Calculated properties

compound, system, method, remark, energy change on segregation from the lowest-energy site in bulk Rh (negative if energetically favourable) [eV]
Be grain-boundary diffusion in fcc Rh along the Σ5 (210)[001] symmetric tilt boundary, -, r2SCAN, this method missed its lab check, -1.17
La interface diffusion at the Rh(111) ∥ α-Al2O3(0001) CSL interface (Al-terminated), "3:1 lattice match, 30° rotation, strains of -2.2% and -2.2% in Al2O3", RPBE, the same calculation in r2SCAN missed its lab check; an idealized interface; the cell's two interfaces act on each other across the thin layer, -3.11